{"compound": "NbVSn2S6Se2", "space_group": "Cm", "method": "PET-OMat-S (machine-learned potential)", "atomic volume [A^3/atom]": 23.9}